Calculated properties

- Ta3MoS6Se2 [Imm2], neutral Se interstitial, 24-atom cell, from the pure elements: SOGGA (remark: doubtful: it includes the strain energy of another functional's geometry) formation energy 1.14 eV
- hexagonal Ca3 Ga3 Ge1 Pd2(101̄0) slab [P6̄2m, hexagonal], 18.8 Å thick layer: r²SCAN+SOC work function 2.81 eV